DFT results

Q: What does r2SCAN, with polar phonons by Feynman's polaron give for calcite-type InBO3?
A: The m_p* (large electron polaron) is 0.654 mₑ.

Task: estimate the HSE result for HgNb2O6 (C2/m, No. 12).
Answer: theoretical smallest direct gap 4.17 eV

Q: What does r²SCAN give for NiAs-type MgTe (P63/mmc, No. 194) (ISPIN = 1)?
A: The formation energy from the elements is -1.00 eV/atom.
Experiment gives MgTe (wurtzite, P63mc) a formation enthalpy of -209.3 kJ/mol (298 K).

Task: estimate the HSE result for NaBeAs (P-6m2, No. 187).
Answer: theoretical energy band gap 1.01 eV

Q: What does r²SCAN give for PbLaO2Cl (P21/m, No. 11)?
A: The formation energy from the elements is -2.58 eV/atom.

Task: estimate the r2SCAN+rVV10 result for CsCu2Cl3 (Cmcm, No. 63).
Answer: maximum eigenvalue of the hole effective-mass tensor 44.82 mₑ, energy separation between the highest and second-highest valence bands at the VBM k-point 0.12 eV, smallest splitting between the lowest and next conduction bands near the conduction band minimum 1.56 eV, closest approach in energy of the top valence band to the next lower band around the VBM 0.00 eV, absolute CBM offset between spin channels 0.00 eV and absolute VBM offset between spin channels 0.00 eV

Q: What does r²SCAN give for defect chalcopyrite ZnIn2Se4?
A: The formation energy from the elements is -0.76 eV/atom.

Task: estimate the r²SCAN result for SrAu2Ga2 (P4/nmm, No. 129).
Answer: hyperbolic bandwidth 0.00 eV, chroma √(a*² + b*²) 2, color coordinate L* 87, a* -1, color coordinate b* 2 and lowest of the three principal plasma energies 3.75 eV

Q: What does r2SCAN, for the best-conducting or the mean polarisation give for YCd3 (Pm-3m)?
A: The lowest plasmon resonance energy (max-conductivity or avg. polarization) is 10.49 eV.

Task: estimate the r²SCAN result for Ac3O4Br (Cm, No. 8).
Answer: net spin moment 0.00 μB per atom

Q: What does r²SCAN give for NaPtP (P213)?
A: The formation energy from the elements is -0.72 eV/atom.

Task: estimate the r²SCAN result for LaNiSb (P63/mmc, No. 194).
Answer: formation energy from the elements -0.97 eV/atom

Task: estimate the r2SCAN+rVV10 result for Zr3Te (I-4, No. 82).
Answer: signed spin polarisation of the current (majority +, minority −) 0.0 %, r.m.s. velocity on the Fermi surface 1.57 10⁵ m/s, ω_p,min over all directions 1.25 eV, resistivity–MFP product 43.3 10⁻¹⁶ Ω m², resistivity × electron MFP, best axis 40.3 10⁻¹⁶ Ω m² and ρ_0λ along the worst transport axis 50.9 10⁻¹⁶ Ω m²

Task: estimate the GGA-PBEsol result for PdAsH (Imma).
Answer: density 7.94 g/cm³ and N(E_F) 0.25 per eV per atom

Task: estimate the r²SCAN result for Sr2FeO3 (Immm, No. 71).
Answer: m*_DOS,e 2.118 mₑ, lightest principal electron mass 0.267 mₑ, electron effective mass in the heaviest direction 6.847 mₑ, splitting between the lowest and next conduction bands at the conduction band minimum 0.53 eV, DOS effective mass m_d* for holes 5.151 mₑ and lowest hole effective mass in any crystal direction 0.603 mₑ

Task: estimate the HSE result for rutile TaO2.
Answer: formation energy from the elements -2.63 eV/atom